crystal & space group & system & method & remark & result \\
\hline
monoclinic HfO2 & P21/c & Ba on Hf's site next to Ti on Hf's site, charge -1, spin 1/2, about C1 symmetry, nucleus: O with 3 Hf at 2.05 to 2.11 Å, 2.59 Å from the atom with the most spin & DD-PBE0 on HSE06 geometries & this charge is never the stable one & a$_{iso}$(¹⁷O) -8.34 MHz; A$_{dip}$(¹⁷O) (A∥ = A$_{iso}$ + 2A_dip) -5.03 MHz; ¹⁷O quadrupolar coupling constant C$_{Q}$ -0.68 MHz; Voronoi spin population of the atom 0.028 electrons \\
In-Zn-O in the amorphous phase (In:Zn at. ratio 2:1) & - & O atom (bonded to 3 In and 1 Zn; 2.87 Å from the defect) (the lower in coupling of 2 such) at interstitial H (charge -1; as H on metal; nearest metals In at 1.8 Å, In at 2.0 Å, Zn at 2.9 Å, Zn at 3.1 Å and In at 3.4 Å) & LAK on r2SCAN geometries & such values missed their lab check; a learned potential made the glass; usually not the lowest form at this charge & ¹⁷O quadrupole coupling constant (C_Q) -0.31 MHz \\
HNMe2 adsorbed on bare zinc-blende ZnS(110) & - & undissociated, 0.82 molecules/nm² & RPBE-D3//r2SCAN+rVV10 & the same calculation in r2SCAN+rVV10 missed its lab check & ΔE$_{ads}$ (negative means binding) -1.32 eV \\
amorphous InGaZnO$_{4}$ with 6.9 OH/nm² & - & band of the bend of OH bonded to Ga and Hf (the lower in wavenumber of 2 such; one mode per cell) at the reacting site after the step O-H* + HfCl4 → O-HfCl3* + HCl, cell covering 1.2 square nanometres & DFT-PBEsol & not checked against measurements; one small patch, and a learned potential made the glass; the product may have lower forms; rough, from few k-points & IR band intensity per simulation cell (sum over both field directions parallel to the surface) 78 km/mol \\
clean Cu$_{2}$O(111) & - & recoil ejection of Cu from the surface, Cu atom 1.23 Å below the topmost atom, with 1 Cu-O bond to the surface, recoil along the outward surface normal, 1.24 nm² cell, 0 K & r2SCAN+rVV10 on r2SCAN geometries & not checked against measurements & single-point removal energy of neutral Cu with no geometry optimization 3.97 eV \\
the reaction Co(acac)3* → Co(acac)2* + acac* on Si-terminated CoSi2(111) precovered with 16.1 Si per nm² & - & 1.49 nm² cell, acac: acetylacetonate & harmonic transition-state theory on r2SCAN+rVV10//rev-vdW-DF2 & the same calculation in rev-vdW-DF2 missed its lab check on clean surfaces' barriers; the barrier may be far too high, as the path may not begin at the reactant's lowest pose; DFT didn't follow the whole path; may be too fast, as any rise to the separated fragments isn't counted & log10 of the rate constant of the forward reaction in s⁻¹ at 200 °C -8.5; log10 of the rate constant of the forward reaction in s⁻¹ at 300 °C -4.2; log10 of the rate constant of the forward reaction in s⁻¹ at 400 °C -1.2; log10 γ at 300 °C, γ = reaction probability per gas-surface collision -6.4 \\
MgZnO$_{2}$ (Pmc21) with 3.12% of the O sites occupied by Cl (1.3×10²¹ cm⁻³) & - & ordered alloy, periodic array of neutral dopants, site beside 2 Mg and 2 Zn, at the undoped r2SCAN lattice, site symmetry m, no spin-orbit coupling & HSE06 on r2SCAN geometries & not checked against measurements; another form is close in energy, and other methods may prefer it & doping-induced valence band edge shift (aligned at the host cores) -0.057 eV; unfolded spectral weight of the valence band maximum 93 %; Cl contribution to the valence band maximum 0.5 %; host-core-aligned shift of the conduction band minimum (CBM) with doping -0.132 eV; spectral weight retained by the conduction band edge 98 %; percentage contribution of chlorine to the conduction band minimum (CBM) 1.6 % \\
Ca located at the Σ7 (321)[-111] symmetrical tilt grain boundary in body-centred cubic Mo & - & solute concentration at the boundary of 1 atom/0.93 nm² & DFT-r2SCAN & only its sign was checked against measurements & Rice-Wang embrittlement energy per solute atom, signed negative for embrittlers and positive for cohesion enhancers, solute not redistributed after cleavage -1.54 eV; areal change in separation energy caused by the solute, with no solute rearrangement to other sites on the fracture surface -0.27 J/m2 \\